Computed values

single layer of Ga₂Se₃ adopting an α-In₂Se₃-type lattice, in a form that is polar, but stacked as AbBaC, on the polar form's lattice by DFT (LDA) (remark: not checked against measurements; the gap closes away from the polar form, so it's sensitive to the k-mesh) -> total energy referenced to the polar state 13.03 meV per 5-atom cell
an α-In2Se3-type monolayer of In2S3, at -1% biaxial strain, in a form with sixfold metals and the middle anion centred (AbCaB), on the polar form's lattice by HSE06 on r²SCAN+rVV10 geometries (remark: not checked against measurements) -> total energy referenced to the polar state 86.25 meV per 5-atom cell
α-In₂Se₃ monolayer, at -2% biaxial strain, in a form with sixfold metals and the middle anion moved towards a lower metal, on the polar form's lattice by DFT-r2SCAN (remark: not checked against measurements) -> total energy referenced to the polar state 5.91 meV per 5-atom cell
single layer of Ga₂S₃ adopting an α-In₂Se₃-type lattice, at -4% biaxial strain, in a form with sixfold metals and the middle anion moved towards a lower metal, on the polar form's lattice by DFT-PBEsol (remark: not checked against measurements) -> total energy referenced to the polar state 51.90 meV per 5-atom cell